Computed values

CoPd5 [#38] | PET-OMat-S (machine-learned potential) | bulk modulus: 159 GPa
zinc metatitanate (ZnTiO3) [#148] | HSE06 | calculated band gap: 3.8 eV; vs expt.: ZnTiO3 (phase not stated): band gap 3.8 eV (approximate value, photocatalyst powder)
rock-salt NbC [Fm-3m], +3.38% shear strain between [110] and [001] | MACE-MPA-0 (machine-learned potential) | energy relative to the unstrained cell: 5.710 meV/atom | shear stress: 4.730 GPa
TaPtSe4 [P-3m1] | rev-vdW-DF2 | formation energy: -0.5 eV per atom
HfS3SnTe, two-dimensional (2D) nanosheet | LDA (remark: doubtful) | work function: 5.9 eV
Ba3O8Pb2Sr [#38] | PBEsol | formation energy: -2.1 eV per atom
BiInS [#12] | rev-vdW-DF2 | volume: 30 Å³ per atom
ditantalum nitride (Ta2N) [#162], -1.5% biaxial strain in the (0001) plane | HSE06 (remark: doubtful) | energy relative to the unstrained cell: 10.04 meV/atom